Crystal & Symmetry & Method & Remark & E − E(C2/m order, 42% unlike pairs) [meV/atom] \\
\hline
Hf$_{3}$NbN$_{4}$ & C2/c & r2SCAN meta-GGA & doubtful: it includes the strain energy of another functional's geometry & 7.410 \\
Ta$_{3}$WC$_{4}$ & C2/c & PW91 & doubtful: it includes the strain energy of another functional's geometry & -1.122 \\
Y$_{3}$InN$_{4}$ & Cmmm & DFT (PBE) & - & 1.067 \\